diffusion of the interstitial B along the Σ5 (310)[001] symmetric tilt grain boundary in fluorite CoSi2 by r2SCAN meta-GGA (remark: not checked against measurements; the defect's lowest form includes an antisite, and might come apart; some host atoms leave their sites in the lowest form) -> E_segr vs the same defect in bulk CoSi₂ (<0 = bound) -1.08 eV